Simulation summary

We ran DFT-r2SCAN on Zr5MnSb2 in I4/mcm and found that its modulus of elasticity in shear is 60 GPa and its Young's modulus (Y) is 153 GPa.